Simulation summary

According to MACE-MPA-0+D3(BJ) (machine-learned potential), BiSbSe3 (R3m) (-1.5% [11-20] uniaxial strain) has an energy relative to the unstrained cell of 0.837 meV/atom and a uniaxial stress, positive in tension of -0.664 GPa.